First-principles data

Crystal; Case; Theory; Remark; Result
Al-N scission by HOAc (aqueous, AlN modeled as the cluster Al(OH)2(H2O)-NHAl(OH)2(H2O)); 3 added explicit waters, c(etchant) = 1 mol/L, via initial addition of the new group to the metal; LC-ωPBE-D3(BJ)/SMD//B3LYP-D4; "this method missed its lab check; rough, as its top isn't a saddle; the metal has fewer neighbors than in many solids, so may react far more easily than its film; the metal may hold too few waters; ωB97M-V's barriers on metals are below measured ones; forms with a further bridge, which can be much lower, were left out"; log₁₀(k_TST/s⁻¹) per bond (25 °C, [etchant] = 1 M) 3.4
Hf–O bond cleavage by F⁻ in the hafnium silicate cluster model HfF3-OSi(OH)3 in aqueous solution; 3 added explicit waters, c(etchant) = 1 mol/L, via initial addition of the new group to the metal; LC-ωPBE-D3(BJ)/SMD//B3LYP-D4; "this method missed its lab check; the change with temperature is unreliable; the metal has fewer neighbors than in many solids, so may react far more easily than its film; the metal may hold too few waters; ωB97M-V's barriers on metals are below measured ones; forms with a further bridge, which can be much lower, were left out"; log₁₀(k_TST/s⁻¹) per bond (80 °C, [etchant] = 1 M) 4.7
oxidation of the Ge–Si bond in SiGe (modeled by the cluster GeH(OH)2-SiH3) by H2O2 combined with NH3 in aqueous solution; 3 extra explicit H2O, preassociated etchant at 1 mol/L, multistep oxidation; r2SCAN-D4/SMD//B3LYP-D4; "this method missed its lab check; the change with temperature is unreliable; ωB97M-V's barriers for Ge and SiGe are far above those from measured etch rates"; base-10 logarithm of the per-bond Eyring rate in s⁻¹ at 80 °C and a pre-associated etchant concentration of 1 mol L⁻¹ 5.4
the aqueous oxidation of the Si-Ge bond of SiH(OH)2-GeH3 (a cluster model of SiGe) by H2O2 with NH3; 3 further explicit waters, etchant at 1 mol/L, its parts already together, multistep oxidation; PBE0-D3(BJ)/SMD//B3LYP-D4; "this method missed its lab check; the change with temperature is unreliable; ωB97M-V's barriers for Ge and SiGe are far above those from measured etch rates"; base-10 logarithm of the per-bond Eyring rate in s⁻¹ at 80 °C and a pre-associated etchant concentration of 1 mol L⁻¹ 4.9
Si–Si oxidation by HO2⁻(aq) in silicon modeled as the SiH2(SiH3)-SiH3 cluster; no additional explicit water molecules, 1 M etchant, stepwise oxidation; DLPNO-CCSD(T)/CBS//B3LYP-D4 plus ωB97M-V/SMD solvation; "this method missed its lab check; the change with temperature is unreliable; with so few waters the barrier may be far off"; log₁₀(k_TST/s⁻¹) per bond (80 °C, [etchant] = 1 M) 7.2
aqueous oxidation of the Si-Si bond of SiF3-SiH2CH3 (a cluster model of carbon-doped silicon) by HO2⁻; extra explicit H2O: 3, etchant: 1 mol/L, reaction type: multistep oxidation; LC-ωPBE-D3(BJ)/SMD//B3LYP-D4; "this method missed its lab check; the change with temperature is unreliable; another path, with a much lower barrier, may be taken instead"; log₁₀(k_TST/s⁻¹) per bond (80 °C, [etchant] = 1 M) 5.4
Ge-Ge cleavage by HF2⁻(aq) in SiGe modeled as the Ge(SiH3)2(OH)-GeH3 cluster; with 3 extra water molecules treated explicitly, 1 mol L⁻¹ etchant, direct pathway involving no adduct; r2SCAN-D4/SMD//B3LYP-D4; "this method missed its lab check; ωB97M-V's barriers for Ge and SiGe are far above those from measured etch rates"; log₁₀(k_TST/s⁻¹) per bond (25 °C, [etchant] = 1 M) -8.6
the aqueous cleavage of the Ta-O bond of TaO(OH)2-OTaO(OH)2 (a cluster model of Ta2O5) by HF2⁻; 6 further explicit waters, etchant at 1 mol/L, a path on which the metal first binds the new group; ωB97M-V/C-PCM//B3LYP-D4; "this method missed its lab check; the change with temperature is unreliable; rough, as its top isn't a saddle; the metal has fewer neighbors than in many solids, so may react far more easily than its film; the metal may hold too few waters; ωB97M-V's barriers on metals are below measured ones; forms with a further bridge, which can be much lower, were left out"; log₁₀(k_TST/s⁻¹) per bond (80 °C, [etchant] = 1 M) -0.6